Computed values

1. TiV6Mn2 in C2/m, (100) surface, 17.6 Å film: MACE-MPA-0 (machine-learned potential) surface energy 2.83 J/m2
2. Ni8Sn2Sb in Immm, (001) surface, 5.5 Å film: N12 (remark: doubtful: it includes the strain energy of another functional's geometry) surface energy 1.90 J/m2
3. rhombohedral BiCsSTe in R3m: PBEsol volume 34.3 Å³/atom
4. orthorhombic CdPdCa in Pnma: PET-OMat-S (machine-learned potential) volume 23.0 Å³/atom